First-principles data

* MgGeO2 [Pnma], (001) surface, 10.1 Å film: DFT (r2SCAN) calculated lowest direct bandgap 2.258 eV
* alpha-zirconium(0001) [#194], film thickness 10.3 Å: DFT-PBEsol (remark: doubtful: it includes the strain energy of another functional's geometry) surface energy γ 1.76 J m-2 [measured: Zr (α (hcp), P63/mmc): mean surface energy 1.9 J/m²]